wurtzite AlN [P63mc], Hf on Al's site next to Zr on Al's site, charge -1, spin 1/2, about Cs symmetry, nucleus: Al with 4 N at 1.80 to 1.92 Å, 3.22 Å from the atom with the most spin, mean of 2 alike | HSE (remark: the isotropic part lacks core polarization) | isotropic hyperfine parameter a for ²⁷Al: 25.1 MHz | ²⁷Al anisotropic hyperfine constant b (A∥ = a + 2b): 1.45 MHz
sapphire (alumina), C<sub>Al</sub>–Zn<sub>Al</sub> complex, charge +3, spin 3/2, about C3 symmetry, nucleus: Al with 6 O at 1.84 to 2.00 Å, 1.86 Å from the atom with the most spin, mean of 3 alike | DD-PBE0 on HSE06 geometries (remark: a state with opposed spins is lower; the ground state is unsure; the isotropic part lacks core polarization) | isotropic hyperfine parameter a for ²⁷Al: -6.70 MHz | ²⁷Al anisotropic hyperfine constant b (A∥ = a + 2b): 0.44 MHz